DFT results

RPBE gives a single Hf adatom at a close-packed step on the V(110) surface (remark: the same calculation in r2SCAN+rVV10 missed its lab check on barriers; the program warned about an electronic state) an E_a for step descent by hopping (initial state at the upper step edge) of 1.384 eV and a step-edge exchange barrier for downward transport, referenced to the adatom at the upper edge of 0.296 eV.
r²SCAN+rVV10 gives a single antimony adatom at the B-type step edge, with its triangular microfacet, on hafnium (0001) (remark: this method missed its lab check on barriers; the program warned about an electronic state; the slab's magnetism may be an artefact) an E_a for step descent by hopping (initial state at the upper step edge) of 0.666 eV and a step-edge exchange barrier for downward transport, referenced to the adatom at the upper edge of 0.112 eV.